PdNiReSe6 (No. 149); rVV10; E_f: -0.1 eV atom⁻¹
Au2ThNa2Se4 (No. 12); PET-MAD-S 1.6 (machine-learned potential); E_f: -1.2 eV atom⁻¹
RuIrW2 (No. 123); DFT (PBEsol); E_f: -0.1 eV atom⁻¹
AlMoSb (No. 107); TM; E_f: -0.3 eV atom⁻¹
Cd2SSe (P3m1); DFT (PBEsol); E_f: -0.6 eV atom⁻¹
Au2Ag4NaRbS4 (No. 12); r2SCAN+D3(BJ) (remark: doubtful: it includes the strain energy of another functional's geometry); E_f: -0.4 eV atom⁻¹
ScRuPtSn (I-4m2); DFT (LDA); E_f: -0.7 eV atom⁻¹
SnInTlHgI4 (No. 8); DFT (r2SCAN); E_f: -0.6 eV atom⁻¹
ZnAgMg (No. 107); PET-OMAD-S (machine-learned potential); E_f: -0.2 eV atom⁻¹
PbSnCd2Ge2P2As2 (No. 1); hybrid DFT (HSE06); E_f: 0.0 eV atom⁻¹
WTa3As4 (No. 5); DFT (LDA) (remark: doubtful: it includes the strain energy of another functional's geometry); E_f: -0.4 eV atom⁻¹
Rb4TlF5 (I4); WC; E_f: -2.4 eV atom⁻¹
Mg3PI3 (No. 6); DFT (PBEsol); E_f: -0.9 eV atom⁻¹
Mn2RhGe (P4/mmm); DFT (PBEsol); E_f: -0.2 eV atom⁻¹
NaLaSrSSe2 (No. 63); PET-OMat-S (machine-learned potential); E_f: -1.7 eV atom⁻¹
SnCu2STe2 (No. 36); r2SCAN+D3(BJ)-ATM; E_f: -0.2 eV atom⁻¹
NbCaNO2 (No. 108); SevenNet-0 (machine-learned potential); E_f: -2.2 eV atom⁻¹
Cd2Sn2SSe3 (P3m1); DFT (PBEsol); E_f: -0.4 eV atom⁻¹
Ba4SbP (Cmcm); r2SCAN+SOC; E_f: -1.0 eV atom⁻¹
HgSb2Se2Cl2 (C2/m); DFT (PBEsol); E_f: -0.4 eV atom⁻¹
TaCa4SbN6 (No. 5); DFT (LDA) (remark: doubtful: it includes the strain energy of another functional's geometry); E_f: -1.2 eV atom⁻¹
Al3RhPtRu (No. 38); r2SCAN+SOC; E_f: -0.8 eV atom⁻¹
InGaPSb (P21/m); hybrid DFT (HSE06); E_f: 0.0 eV atom⁻¹
Bi3SbTe6 (No. 8); r2SCAN+D3(BJ); E_f: -0.2 eV atom⁻¹
Ru3Ta (No. 221); DFT (PBEsol); E_f: -0.2 eV atom⁻¹
YBi3O2S4 (Cm); DFT (r2SCAN); E_f: -1.2 eV atom⁻¹
GaPd2Pt (No. 69); DFT (PBEsol); E_f: -0.5 eV atom⁻¹
W2NbMoC2 (No. 6); DFT (r2SCAN); E_f: -0.2 eV atom⁻¹
inverse Heusler Mn2RuSn (F-43m); DFT (r2SCAN); E_f: -0.1 eV atom⁻¹
GaAlP2 (I-42d); hybrid DFT (HSE06) (remark: doubtful: it includes the strain energy of another functional's geometry); E_f: -0.6 eV atom⁻¹
Ag2HgGeSSe3 (Cm); AM05; E_f: -0.2 eV atom⁻¹
Pb4Sn5Si3 (No. 156); DFT (PBEsol); E_f: 0.3 eV atom⁻¹